Simulation summary

AuGa4La2Rh3 [#115], neutral Ga-site vacancy (V_{Ga}) (site 1 of 3), supercell size: 30 atoms by r2SCAN meta-GGA => mean radial shift ⟨Δr⟩ of the defect's first neighbours (negative if inward) -0.642 Å, maximum host-atom displacement Δr_max 0.660 Å
Al3Ge2Mg3Pt [#189], (10-10) surface plane, 11.7 Å thick by DFT (PBEsol) => calculated band gap Eg 0.00 eV
H2Ta [#225] by DFT-LDA => calculated band gap Eg 0.00 eV
HfSi3Ta4 [#140], (101) surface plane, 11.3 Å thick by DFT (PBEsol) => γ_surf 2.22 J/m²
CGaHfTi [#164], B incorporated on the C sublattice (B_{C}) (next to 6 Ti), 1/8 substitution by r2SCAN+D3(BJ)-ATM => D(E) averaged from about 0.4 eV below to about 0.4 eV above EF 0.357 states/eV per atom
Tl2HgSiTe4 [I-42m] by r2SCAN meta-GGA => average electron effective mass 0.16 m_e
CsH4KPd [#119], (100) surface plane, 12.1 Å thick by r2SCAN+D3(BJ)-ATM => EA 1.55 eV
BaO6PbSnTi [#47] by DFT (PBEsol) => average electron effective mass 0.39 m_e
Mg2ScPd [Cmcm], Ta substituting for Sc, 1 in 6 by AM05 (remark: doubtful: it includes the strain energy of another functional's geometry) => energy of substitution 2.13 eV
Pd2AuSn [P4/mmm], neutral Pd-on-Sn antisite, 32-atom cell by DFT (PBEsol) => D(E) averaged from about 0.4 eV below to about 0.4 eV above EF 0.429 states/eV per atom
Cu2Ni4Pt [#2] by PET-OMat-S (machine-learned potential) => V/N 11.8 A^3/atom
Cl6ReTl2 [#225], Pb incorporated on the Tl sublattice (Pb_{Tl}), 1/8 substitution by r2SCAN meta-GGA (remark: not the ground state; doubtful: the cell's symmetry or starting geometry may have kept it from a lower structure) => energy of substitution 1.15 eV
alpha-Ga2O3 [#167], (11-20) surface plane, 10.0 Å thick by DFT (PBEsol) => γ_surf 1.55 J/m²
KScSeTe [#160], (11-20) surface plane, 4.1 Å thick by HSE03 (remark: doubtful: it includes the strain energy of another functional's geometry) => γ_surf 0.26 J/m²
AlCuNb [#107], neutral Cu antisite on the Nb site (Cu_{Nb}), supercell size: 27 atoms by optB88-vdW => D(E) averaged from about 0.4 eV below to about 0.4 eV above EF 0.436 states/eV per atom
Cd6MgZnS8 [Pm] by DFT (PBEsol) => V/N 23.8 A^3/atom